{"formula": "Sn–N bond scission by HF(aq) in the Sn(OH)3-NHSn(OH)3 cluster model of an oxidized Sn nitride surface", "case": "3 further explicit waters, etchant at 1 mol/L, a path on which the metal first binds the new group", "xc": "ωB97M-V/C-PCM//B3LYP-D4", "remark": "this method missed its lab check; the change with temperature is unreliable; the metal has fewer neighbors than in many solids, so may react far more easily than its film; the metal may hold too few waters; ωB97M-V's barriers on metals are below measured ones; forms with a further bridge, which can be much lower, were left out", "log10 of the Eyring rate per bond in s⁻¹ (80 °C, 1 mol/L of etchant)": 2.5}
{"formula": "aqueous cleavage of the Si-O bond of Si(OH)2-O in the ring Si(OH)2O(SiH2O)3 (a cluster model of SiO2) by HF with HCl", "case": "3 further explicit waters, etchant at 1 mol/L, its parts already together, associative path", "xc": "LC-ωPBE-D3(BJ)/SMD//B3LYP-D4", "remark": "this method missed its lab check; the change with temperature is unreliable", "log10 of the Eyring rate per bond in s⁻¹ (80 °C, 1 mol/L of preassociated etchant)": 2.6}
{"formula": "the aqueous cleavage of the Ga-N bond of [Ga(OH)3-NH2]⁻ (a cluster model of GaN in an alkali) by F⁻", "case": "3 further explicit waters, etchant at 1 mol/L, a path on which the metal first binds the new group", "xc": "LC-ωPBE-D3(BJ)/SMD//B3LYP-D4", "remark": "this method missed its lab check; the change with temperature is unreliable; continuum solvation is poor at so high a charge; the metal has fewer neighbors than in many solids, so may react far more easily than its film; the metal may hold too few waters; ωB97M-V's barriers on metals are below measured ones", "log10 of the Eyring rate per bond in s⁻¹ (80 °C, 1 mol/L of etchant)": 3.0}
{"formula": "acidic Si–O hydrolysis (cluster: Si(OSiH3)(OH)2-OSiH3, model for: SiO2, etchant: aq. H3O⁺)", "case": "4 further explicit waters, etchant at 1 mol/L, associative path", "xc": "ωB97M-V/C-PCM//B3LYP-D4", "remark": "this method missed its lab check; the change with temperature is unreliable; probably too high, as the hydronium must stay beside the bond", "log10 of the Eyring rate per bond in s⁻¹ (80 °C, 1 mol/L of etchant)": -0.9, "log10 of the Eyring rate per bond in s⁻¹ (160 °C, 1 mol/L of etchant)": -0.4}
{"formula": "Ge–N bond scission by HCl(aq) in the GeF3-NH2 cluster model of an oxidized Ge nitride surface", "case": "3 further explicit waters, etchant at 1 mol/L, its parts already together, associative path", "xc": "DLPNO-CCSD(T)/CBS//B3LYP-D4 plus ωB97M-V/SMD solvation", "remark": "this method missed its lab check; the change with temperature is unreliable", "log10 of the Eyring rate per bond in s⁻¹ (80 °C, 1 mol/L of preassociated etchant)": -0.1}
{"formula": "combined attack by H3PO4(aq) and H3O⁺(aq) on the SiON model cluster Si(OSiH3)(NH2)2-NHSiH3 with rupture of the Si–N bond", "case": "3 further explicit waters, etchant at 1 mol/L, its parts already together, associative path", "xc": "LC-ωPBE-D3(BJ)/SMD//B3LYP-D4", "remark": "this method missed its lab check; the change with temperature is unreliable; probably overstates the barrier, as another protonated group would leave first; ωB97M-V's Si-N barriers are far below those from measured etch rates", "log10 of the Eyring rate per bond in s⁻¹ (80 °C, 1 mol/L of preassociated etchant)": 6.7, "log10 of the Eyring rate per bond in s⁻¹ (160 °C, 1 mol/L of preassociated etchant)": 8.0}
{"formula": "aqueous H3PO4 etching of the Hf–O bond of Hf(OH)3-OTi(OH)3 (cluster model of doped/mixed HfO2)", "case": "3 further explicit waters, etchant at 1 mol/L, a path on which the metal first binds the new group", "xc": "r2SCAN-D4/SMD//B3LYP-D4", "remark": "this method missed its lab check; the change with temperature is unreliable; the metal has fewer neighbors than in many solids, so may react far more easily than its film; the metal may hold too few waters; ωB97M-V's barriers on metals are below measured ones; forms with a further bridge, which can be much lower, were left out", "log10 of the Eyring rate per bond in s⁻¹ (80 °C, 1 mol/L of etchant)": 2.4, "log10 of the Eyring rate per bond in s⁻¹ (160 °C, 1 mol/L of etchant)": 4.0}